First-principles data

r2SCAN+rVV10 gives a single Zn adatom on the Au(111) surface (remark: this method missed its lab check on barriers) an E_a for hopping along the fast-diffusion direction of 0.099 eV and a surface exchange barrier of 0.560 eV.
optB86b-vdW on r2SCAN geometries predicts that dissolved Ga in Hf (P63/mmc) (remark: the same calculation in r2SCAN missed its lab check on differences between solutes) has an equilibrium activation energy for diffusion by the vacancy mechanism, relative to its most stable site of 3.09 eV.
LAK ΔSCF on r2SCAN geometries predicts that a Ga atom (neighbours O at 1.82, 1.82, 1.83 and 1.93 Å; nearest metal Zn at 3.04 Å; 2.48 Å from the defect) at interstitial H (charge +1; as a hydroxyl; nearest metals Ga at 2.5 Å, Zn at 2.6 Å, Zn at 2.9 Å, Zn at 2.9 Å and Zn at 3.0 Å) in amorphous Ga-Zn oxide (Ga:Zn = 1:5) (remark: not checked against measurements; a learned potential made the glass; without the cell's charged background, about 0.2 eV higher per unit of positive charge) has a ΔBE(Ga 2p) relative to the Ga mean in the defect-free film of 0.66 eV.
LC-ωPBE-D3(BJ)/SMD//B3LYP-D4 predicts that breaking of the Si–O bond in the SiO₂ model compound Si(OSiH₃)₃-OSiH₃ by HF combined with H₃PO₄ under aqueous conditions (3 further explicit waters, etchant at 1 mol/L, its parts already together, associative path) (remark: this method missed its lab check; the change with temperature is unreliable) has a decadic logarithm of the Eyring–Polanyi rate per bond in s⁻¹ at 80 °C with the pre-formed etchant complex at 1 mol dm⁻³ of 0.4 and a decadic logarithm of the Eyring–Polanyi rate per bond in s⁻¹ at 160 °C with the pre-formed etchant complex at 1 mol dm⁻³ of 0.4.
DD-PBE0 on r2SCAN geometries predicts that one Sb interstitial in carbon-doped oxide (SiCOH) with a methyl-to-Si ratio of 1/3 (charge -1, Fermi level at mid-gap, mean over cells' lowest sites) (remark: not checked against measurements; the glass is a bond-switching model) has an insertion energy relative to an isolated Sb atom of 2.23 eV.
GGA-PBEsol predicts that the band of the rock of CH3 bonded to two Al (the lower in wavenumber of 2 such; one mode per cell) at the reacting site after the step O-SiMe3* + Al2Me6 → O-Al2Me5* + SiMe4 (earlier: SiMe3(NMe2) binds at O-H and loses NMe2 as HNMe2) on alpha-cristobalite SiO₂ (101) surface carrying 4.9 × 10¹⁴ single silanols/cm² (1.6 nm² cell) (remark: such values missed their lab check in r2SCAN+rVV10; the product may have lower forms) has a harmonic vibrational wavenumber ν̃ of 805 1/cm.
TASK on r2SCAN+rVV10 geometries predicts that the Pt(111)/w-Al₀.₆₇Sc₀.₃₃N(0001)/Pt(111) capacitor in short circuit (8 cation planes thick, ordered alloy with zigzag chains of the rarer cation, fcc Pt strained to fit the film, abrupt single-domain model, with Hf in place of all the outermost cations at its top interface, polarized away from the top interface) (remark: not checked against measurements) has a Φ_n(top interface) − Φ_n(stoichiometric top interface) of 0.75 eV.
RPBE//rev-vdW-DF2 predicts that the reaction Ir(MeCp)(cod)* → Ir(cyclo[CCH2CH2CHCHCH2CH2CH])(MeCp)* + H* on Ir(100) (cod: 1,5-cyclooctadiene) has a forward activation barrier from the adsorbed reactant of 0.94 eV and an E_TS − E(gas-phase reactant) of 1.04 eV.